First-principles data

r2SCAN+rVV10//rev-vdW-DF2 run on ring-C6 adsorbed on Al/Rh-terminated RhAl(110), ring-C6: a ring of bare carbon atoms (remark: the same calculation in rev-vdW-DF2 missed its lab check) finished: formation energy w.r.t. CH4(g) + H2(g) = 14.12 eV
HSE06+D3(BJ) run on an O vacancy near the interface of amorphous HfO2 on monolayer WS2, 6.1 Å into the amorphous HfO2 from interface 1, at a site bonded to 3 Hf, Fermi level at the VBM of monolayer WS2, against O2 molecules (remark: one site in one model; not checked against measurements) finished: ΔHf (q = +1) = 3.88 eV, ΔHf (q = 0) = 6.61 eV
DD-PBE0 run on amorphous indium gallium zinc oxide (In:Ga:Zn = 5:1:6 in atomic ratio) with interstitial oxygen, at a site where it rests at charge 0 as a peroxide ion, with O bonded to Zn at 2.05 Å, Zn at 2.16 Å, In at 2.22 Å, and O bonded to Zn at 1.94 Å, Zn at 2.24 Å, In at 2.32 Å, Zn at 2.46 Å, Fermi level at the conduction band minimum, against ½O2 (remark: a learned potential made the glass; not checked against measurements, and a related check on crystals missed; one site in one model) finished: charged-state formation energy (q = 0) = 0.96 eV, charged-state formation energy (q = -2) = -1.05 eV
RPBE//rev-vdW-DF2 run on CH3C(CH)OH adsorbed on Si-terminated NiSi2(111) (remark: the same calculation in rev-vdW-DF2 missed its lab check) finished: formation energy taking CH4(g), H2O(g) and H2(g) as reference states = 3.61 eV
r2SCAN+rVV10//rev-vdW-DF2 run on CH3CH2CH adsorbed on the Mo(321) surface (remark: the same calculation in rev-vdW-DF2 missed its lab check) finished: formation energy w.r.t. CH4(g) + H2(g) = 1.43 eV
rev-vdW-DF2 run on (CH3)3CN/Al3Ta(110) (Al-terminated) (remark: this method missed its lab check) finished: formation energy taking CH4(g), NH3(g) and H2(g) as reference states = 1.54 eV
optB88-vdW//rev-vdW-DF2 run on Ti(CH2)(ads) on TiSi(210) (Si-term., b < c < a) (remark: the same calculation in rev-vdW-DF2 missed its lab check) finished: formation energy relative to Ti(s), CH4(g) and H2(g) = 1.44 eV
DD-PBE0 run on O interstitial in an amorphous In-Ga mixed oxide (In:Ga = 1:2 by moles of metal), at a site where it rests at charge 0 as a peroxide ion, with O bonded to Ga at 1.95 Å, In at 2.31 Å, In at 2.54 Å, and O bonded to In at 2.19 Å, In at 2.22 Å, In at 2.49 Å, Fermi level at the conduction band minimum, against ½O2 (remark: a learned potential made the glass; not checked against measurements, and a related check on crystals missed; a single hole may be bound too weakly; one site in one model) finished: charged-state formation energy (q = -1) = -0.84 eV
rev-vdW-DF2 run on adsorbed SiCl2SiCl3 on Co/Si-terminated CoSi(100) (remark: this method missed its lab check; an adsorbate has partly split) finished: formation energy taking HCl(g), SiH4(g) and H2(g) as reference states = -6.21 eV
RPBE//rev-vdW-DF2 run on OSiO adsorbed on Si-terminated tetragonal WSi2(112) (remark: the same calculation in rev-vdW-DF2 missed its lab check; the surface itself rearranges) finished: formation energy taking H2O(g), SiH4(g) and H2(g) as reference states = -1.96 eV
HISS run on fluorine interstitial in a-Ga2O3, fluoride site at q = -1, F–Ga bond lengths 2.07 and 2.18 Å, Fermi level at the CBM, referenced to ½F2 (remark: a learned potential made the glass; not checked against measurements; one site in one model) finished: charged-state formation energy (q = -1) = -4.10 eV
RPBE//rev-vdW-DF2 run on CH3C(C)OH adsorbed on the Ru(0001) surface (remark: the same calculation in rev-vdW-DF2 missed its lab check) finished: formation energy taking CH4(g), H2O(g) and H2(g) as reference states = 3.40 eV